Simulation summary

Q: What does PBE0-D3(BJ)//ωB97X-D3(BJ) give for gaseous RuF (name: ruthenium monofluoride) (remark: not checked against measurements; includes a large, rough spin-orbit shift; not a one-electron transition, so may not be a spectrum's first strong band)?
A: The electron affinity at the fixed neutral geometry is 1.20 eV and the anion vertical electron detachment energy (VEDE) is 1.33 eV.

Q: What does ωB97M-V//ωB97X-D3(BJ) give for gaseous BClBr2 (name: dibromochloroborane) (remark: not checked against measurements)?
A: The electron affinity at the fixed neutral geometry is 0.10 eV, the electron affinity E(optimized neutral) − E(optimized anion) is 0.67 eV and the anion vertical electron detachment energy (VEDE) is 1.77 eV.

Q: What does PBE0-D3(BJ)//ωB97X-D3(BJ) give for gaseous NiBr(NH2) (name: amidobromonickel) (remark: not checked against measurements)?
A: The electron affinity at the fixed neutral geometry is 1.92 eV, the electron affinity E(optimized neutral) − E(optimized anion) is 1.96 eV and the anion vertical electron detachment energy (VEDE) is 2.00 eV.

Task: estimate the ωB97M-V//ωB97X-D3(BJ) result for gaseous InI2 (name: indium diiodide) (remark: not checked against measurements; probably a little low, as the bonds to iodine come out too short).
Answer: electron affinity at the fixed neutral geometry 2.60 eV and anion vertical electron detachment energy (VEDE) 3.48 eV

Q: What does PBE0-D3(BJ)//ωB97X-D3(BJ) give for gaseous SiOCl2 (name: dichlorooxosilicon) (remark: not checked against measurements)?
A: The electron affinity at the fixed neutral geometry is 0.44 eV, the electron affinity E(optimized neutral) − E(optimized anion) is 1.91 eV and the anion vertical electron detachment energy (VEDE) is 3.17 eV.

Q: What does B2GP-PLYP-D3(BJ)//ωB97X-D3(BJ) give for gaseous CdI (name: cadmium monoiodide) (remark: not checked against measurements; probably a little low, as the bonds to iodine come out too short)?
A: The electron affinity at the fixed neutral geometry is 2.06 eV and the anion vertical electron detachment energy (VEDE) is 2.64 eV.

Task: estimate the PBE0-D3(BJ)//ωB97X-D3(BJ) result for gaseous Rh(OH) (name: hydroxorhodium) (remark: not checked against measurements; not a one-electron transition, so may not be a spectrum's first strong band).
Answer: electron affinity at the fixed neutral geometry 0.94 eV

Q: What does ωB97M-V//ωB97X-D3(BJ) give for gaseous IrCl(NH2) (name: amidochloroiridium) (remark: not checked against measurements; a ground state's spin is unsure; spin-contaminated)?
A: The electron affinity at the fixed neutral geometry is 1.80 eV.